## InGaZnO4 in a low-density amorphous state at 5.53 g/cm³, In atom (bonded to 4 O and 1 H; to 5 O without the defect; 1.92 Å from the defect) at an O vacancy with one H 3.2 Å away (charge -1; as H on metal; the missing O was bonded to 3 In and 1 Ga; the metals nearest to the vacant site are Zn at 1.4 Å, In at 1.8 Å, In at 2.3 Å, Ga at 3.0 Å and Ga at 3.5 Å)
LAK on r²SCAN geometries results
remark: such values missed their lab check, which had only other elements; a learned potential made the glass; metals trap two of the electrons, and in HSE06 such forms are almost never as stable as charge +1; includes a lasting rearrangement of the glass; the sign means little, as η is near 1
C_Q (e²qQ/h) of ¹¹⁵In: 233 MHz